Computed values

Task: estimate the r2SCAN meta-GGA result for TiIrZn3 (P21/m, no. 11).
Answer: energy of formation -0.37 eV per atom

Task: estimate the r²SCAN+rVV10 result for C18H13Cl2NO2 (P-1, no. 2).
Answer: energy of formation -0.13 eV per atom

Task: estimate the r2SCAN meta-GGA result for Hf4PdCu (Cmmm).
Answer: energy of formation -0.33 eV per atom

Task: estimate the r2SCAN meta-GGA result for Ca8MgGa2 (Immm, no. 71).
Answer: energy of formation -0.17 eV per atom

Task: estimate the r2SCAN meta-GGA result for RbTlMgF6 (Imma, no. 74).
Answer: energy of formation -2.85 eV per atom

Q: What does r²SCAN+U give for CsFePaO5 (C2/c, no. 15)?
A: The energy of formation is -2.49 eV per atom.

Q: What does r2SCAN meta-GGA give for Zr2Ni3Zn9 (C2/c)?
A: The energy of formation is -0.28 eV per atom.

Q: What does r2SCAN meta-GGA give for Sr3Pd2 (P4/mbm, no. 127)?
A: The energy of formation is -0.50 eV per atom.

Task: estimate the r²SCAN+rVV10 result for Cs2YbMgAs2 (P-4m2, no. 115).
Answer: energy of formation -0.96 eV per atom

Q: What does r²SCAN+rVV10 give for C6H6Cl2N2OPd (P21/c, no. 14)?
A: The energy of formation is -0.20 eV per atom.

Task: estimate the r2SCAN meta-GGA result for PdIrTeO6 (P-31c, no. 163).
Answer: energy of formation -0.78 eV per atom

Task: estimate the r2SCAN meta-GGA result for La3Cu3Si (C2/m, no. 12).
Answer: energy of formation -0.34 eV per atom

Q: What does r2SCAN meta-GGA give for MgAl3 (P63/mmc, no. 194)?
A: The energy of formation is 0.03 eV per atom.

Q: What does r²SCAN+rVV10 give for K2NaAgSe2 (Ibam)?
A: The energy of formation is -1.05 eV per atom.

Q: What does r2SCAN meta-GGA give for Y2Ir3PdGe4 (P-4m2, no. 115)?
A: The energy of formation is -0.82 eV per atom.

Q: What does r2SCAN meta-GGA give for CuSi64 (R-3m, no. 166)?
A: The energy of formation is 0.03 eV per atom.

Q: What does r2SCAN meta-GGA give for SmPtSn (P-62m, no. 189)?
A: The energy of formation is -1.17 eV per atom.

Task: estimate the r²SCAN+rVV10 result for C14H9F5N2O2 (P21, no. 4).
Answer: energy of formation -0.48 eV per atom

Q: What does r2SCAN meta-GGA give for BaVN3 (Cmcm, no. 63)?
A: The energy of formation is -0.99 eV per atom.

Q: What does r2SCAN meta-GGA give for Mg3Ga (Pm-3m, no. 221)?
A: The energy of formation is -0.08 eV per atom.

Task: estimate the r²SCAN+rVV10 result for Tl2Pb2USe6 (C2/m, no. 12).
Answer: energy of formation -0.78 eV per atom

Task: estimate the r²SCAN+rVV10 result for Co2TeSeBr2 (Pmm2).
Answer: energy of formation -0.31 eV per atom

Task: estimate the r2SCAN meta-GGA result for SrMnFeP2 (I-4m2, no. 119).
Answer: energy of formation -0.84 eV per atom

Task: estimate the r2SCAN meta-GGA result for Li3PtIn3O8 (R-3m, no. 166).
Answer: energy of formation -1.70 eV per atom